First-principles data

Task: estimate the HSE06-D3(BJ)//r2SCAN+rVV10 result for the reaction Ga* + F* + CH4(g) → Ga(CH3)* + HF(g) at a top Ga atom (originally bonded to 3 N and 3 F) on GaN(0001), with three F for every four top Ga atoms (1.40 nm² cell) (remark: not checked against measurements; the polar slab has an unscreened field).
Answer: reaction energy of the ligand's uptake 0.68 eV

Task: estimate the RPBE//rev-vdW-DF2 result for the reaction Ta(N(CH3)2)5(g) + Si2H6(g) → TaSi2(s) + 5 CH3NCH2(g) + 11/2 H2(g) (remark: this method missed its lab check, putting depositions too far uphill).
Answer: electronic reaction energy 3.69 eV, reaction free energy with each gas at 1 bar (200 °C) -2.95 eV, reaction free energy with each gas at 1 bar (300 °C) -4.12 eV and reaction free energy with each gas at 1 bar (400 °C) -5.31 eV

Q: What does DD-PBE0 give for interstitial O in amorphous Ga-Zn-O with an Ga/Zn atomic ratio of 1/1 (at a site where it rests at charge 0 as a peroxide ion, with O bonded to Ga at 1.91 Å, Zn at 2.00 Å, and O bonded to Ga at 1.89 Å, Zn at 2.32 Å) (remark: a learned potential made the glass; not checked against measurements, and a related check on crystals missed; one site in one model)?
A: The transition level below conduction band (0/-2) is 1.99 eV and the transition level above valence band (0/-2) is 2.19 eV.

Task: estimate the PBEsol ΔSCF on r2SCAN geometries result for a fluorine–hydrogen defect pair (F_O–H_i) in ordered Hf0.5Zr0.5O2 (#7) (polar orthorhombic phase, Hf and Zr in alternate (001) planes, charge 0, on the O site with 2 Zr at 2.04 to 2.16 Å and 1 Hf at 2.13 Å, atom: F with 2 Hf at 2.13 to 2.75 Å, 2 Zr at 2.15 to 2.52 Å and 6 O at 2.47 to 2.71 Å, part of the defect) (remark: such values missed their lab check, which had only other elements).
Answer: core-level F 1s binding-energy shift (relative to F on O's site at charge +1) -0.53 eV

Task: estimate the r²SCAN result for an In atom (bonded to 5 O; 2.84 Å from the defect) at an O vacancy holding one H (charge +1; as H on metal; the missing O was bonded to 1 In and 2 Zn; nearest metals Zn at 1.8 Å, Zn at 1.9 Å, In at 2.8 Å, Zn at 2.8 Å and Zn at 3.3 Å) in amorphous phase of In-Ga-Zn-O with 1:1:2 cation stoichiometry (remark: not checked against measurements; a learned potential made the glass; without the cell's charged background, about 0.2 eV higher per unit of positive charge; with the core hole its sign may differ).
Answer: initial-state In 1s binding-energy shift (relative to its element's mean in the defect-free film) 0.48 eV and initial-state In 1s binding-energy shift (relative to the same atom without the defect) 0.60 eV

Q: What does RPBE//r2SCAN+rVV10 give for the reaction O(surface) + 2 HF(g) → 2 F(surface) + H2O(g) on fluorinated rutile SnO2(110), with 4.7 terminal F and 4.7 bridging F per nm², after replacing 0.8 O per nm² by 2 F each (1.29 nm² cell) (remark: not checked against measurements; a rebuilt layer, which a real surface needn't reach; sensitive to the slab's thickness)?
A: The mean reaction energy (from zero up to this coverage) is -0.18 eV.

Task: estimate the ωB97M-V//ωB97X-D3(BJ) result for the gas-phase dissociation WO2(OH)(OtBu)⁺ → WO(OH)(OtBu) + O⁺ (remark: not checked against measurements).
Answer: dissociation energy at 0 K 10.67 eV

Q: What does scalar-relativistic Hartree-Fock give for the Re–Pb pair (neutral atoms, isolated) (lowest electronic state found, relative to the separate atoms) (remark: not checked against measurements; lacks spin-orbit coupling, which matters here)?
A: The interaction energy (2 Å apart) is 6.470 eV, the interaction energy (2.2 Å apart) is 2.283 eV and the interaction energy (2.4 Å apart) is 0.363 eV.

Task: estimate the HSE result for an O vacancy in an Mo(110)-electrode stack of (010) m-HfO2 holding 5.6 more O per nm² (1.7 Å from the electrode's outer plane at interface 2, at a site bonded to 2 Hf + 2 Mo, 9.4×10¹³ per cm²) (remark: one site in one model).
Answer: number of Bader electrons that the electrode gains from the defect 0.91

Task: estimate the rev-vdW-DF2//r2SCAN+rVV10 result for the reaction Cl* + H* → HCl(g) (recombinative desorption) at neighbouring atoms of two dimers in one row (Si-Cl and Si-H) on otherwise clean 2×1-reconstructed Si(001) under an in-plane strain of +3.0% (2.51 nm² cell) (remark: r2SCAN+rVV10 missed its lab check on barriers; a bare dimer is flat rather than buckled in some state; a lower path may exist; on this stretched face a flat dimer may be lower; the saddle may be that of another motion).
Answer: activation barrier 2.19 eV, reverse barrier (from the adsorbed products) 0.05 eV and overall barrier (largest rise from any state to a later one, desorption included) 2.58 eV

Task: estimate the r²SCAN result for a dangling bond of Si3≡Si• type near the Si(001)/Al2O3 interface (0.9 Å into the Si from interface 1, the upper (001) face of Si against Al2O3, total charge +1, reaction: Si-H + H in a bond of the channel → bare Si + H2) (remark: one path at one site in one model; an end point may not be fully relaxed; more than one step, with one saddle converged; the path dips below its start; the same calculation in HSE06 missed its lab check).
Answer: forward barrier 0.34 eV

Task: estimate the scalar-relativistic r2SCAN result for the Si–S pair (neutral atoms, isolated) (lowest electronic state found, positive if the S end is positive).
Answer: dipole moment (1.5 Å apart) 0.12 D and dipole moment (1.6 Å apart) -0.24 D

Q: What does PBEsol on r2SCAN geometries give for Co migration by the vacancy mechanism in Nb4N3 (I4/mmm) (on Nb's site, paired with a vacancy of Nb) (remark: the same calculation in r2SCAN missed its lab check; a lower path may be missing)?
A: The activation energy of diffusion at a fixed vacancy concentration is 2.79 eV.

Task: estimate the rev-vdW-DF2 result for the surface reaction Mo(NH2)I2(ads) → Mo(NH2)I(ads) + I(ads) on the Mo/N-terminated (001) plane of β-Mo2N (remark: this method puts whole depositions too far uphill; the program warned about an electronic state).
Answer: reaction energy (each species adsorbed separately) -0.47 eV

Q: What does HSE06-D3(BJ)//r2SCAN+rVV10 give for the reaction [C2H3O2]* + MoOCl4 → Cl* + [C2H3O2]MoOCl3* at a full inhibitor layer of acetic acid (bound by AcOH + OH* → C2H3O2* + H2O; 5.4 per nm²), less one molecule per cell, on a-Al2O3 (7.2 OH/nm²) (1.11 nm² cell) (remark: not checked against measurements; one patch of a glass that a learned potential made; the reference layer relaxed to a lower form; the slab has a lower form)?
A: The transition-state energy (relative to the separated reactants) is 1.18 eV, the activation barrier (from the adsorbed state) is 2.21 eV and the reaction energy (from the separated reactants to the adsorbed products) is 0.01 eV.

Q: What does optB88-vdW//rev-vdW-DF2 give for the reaction COH* → OH* + C* on Ir(111) (remark: the same calculation in rev-vdW-DF2 missed its lab check)?
A: The activation barrier from the adsorbed reactant is 1.70 eV.

Task: estimate the HSE result for O interstitial defect in amorphous InGaZnO4 (at a site where it rests at charge 0 as a peroxide ion, with O bonded to Ga at 1.95 Å, Ga at 2.16 Å, and O bonded to Zn at 1.99 Å, Ga at 2.03 Å, Fermi level at the conduction band minimum, against ½O2) (remark: a learned potential made the glass; not checked against measurements, and a related check on crystals missed; one site in one model).
Answer: formation energy (charge 0) 0.45 eV

Q: What does HSE give for interstitial iridium in α-quartz SiO2 (#154) (net spin 0 μB at charge -1 and 1 μB at charge -2, in a metastable form at charge -1)?
A: The transition level above valence band (-1/-2) is 6.12 eV and the transition level below conduction band (-1/-2) is 1.70 eV.

Q: What does r²SCAN give for a substitutional nickel impurity at the gallium site in beta-Ga2O3 (octahedral Ga site, charge -1, 2 unpaired electrons)?
A: The distance from Ni to O (the nearest O) is 2.00 Å, the stretching force constant between Ni and O (the nearest O) is 5.0 eV/Å², the distance from Ni to O (the 2nd to 3rd nearest O) is 2.04 Å, the stretching force constant between Ni and O (the 2nd to 3rd nearest O) is 4.0 eV/Å², the distance from Ni to O (the 4th nearest O) is 2.06 Å and the stretching force constant between Ni and O (the 4th nearest O) is 3.3 eV/Å².

Task: estimate the transition-state theory on optB88-vdW//r2SCAN+rVV10 result for (1,3-cyclohexadiene)(p-cymene)ruthenium adsorbed on a full inhibitor layer of bis(dimethylamino)dimethylsilane (bound by SiMe2(NMe2)2 → SiC6H17N2* + ½ H2; 1.9 per nm²), less one molecule per cell, on bare ruthenium(0001) (1.57 nm² cell) (remark: not checked against measurements; it binds more strongly between the inhibitors; rates may be too high at low temperature; with estimated vibrations).
Answer: Arrhenius activation energy of molecular desorption (250 °C) 1.48 eV, log10 of the rate constant of molecular desorption in s⁻¹ (150 °C) 1.3, log10 of the rate constant of molecular desorption in s⁻¹ (250 °C) 4.7 and log10 of the rate constant of molecular desorption in s⁻¹ (350 °C) 7.0

Q: What does LAK on r2SCAN geometries give for an In atom (bonded to 5 O; to 4 O without the defect; 2.66 Å from the defect) at interstitial H (charge -1; as a hydroxyl; nearest metals Zn at 2.6 Å, In at 2.6 Å, In at 2.7 Å, Ga at 3.0 Å and Ga at 3.1 Å) in amorphous phase of In-Ga-Zn-O with 1:3:2 cation stoichiometry (remark: such values missed their lab check, which had only other elements; a learned potential made the glass; metals trap two of the electrons, and in HSE06 such forms are almost never as stable as charge +1)?
A: The quadrupole coupling C_Q of ¹¹⁵In is -291 MHz.

Task: estimate the rev-vdW-DF2 result for the band of the Si-N stretch of NH bonded to Hf and Si (mixed with the motion of the slab's own bonds; one mode per cell) at the reacting site after the step N-H* + HfCp(NMe2)3 → N-Hf(C5H5)(NMe2)2* + HNMe2 on (0001) surface of β-Si3N4 bearing 6.0 NH2 and 6.0 NH per square nanometer (1.5 nm² cell) (remark: the product may have lower forms).
Answer: mean length of the stretching bonds 1.742 Å

Task: estimate the CCSD(T)//ωB97X-D3(BJ) result for the gas-phase dissociative ionization e⁻ + InMe2(NH3) → InMe(NH3)⁺ + CH3 + 2 e⁻ (remark: not checked against measurements).
Answer: thermochemical threshold energy at 0 K 7.87 eV

Task: estimate the r2SCAN+rVV10 result for Hf(NMe2)4 adsorbed on bare C54-TiSi2(001) (coverage 0.64 per nm², intact) (remark: not checked against measurements; the thin slab distorts; the surface is metastable, as it has a lower form).
Answer: adsorption energy (negative if bound) -3.47 eV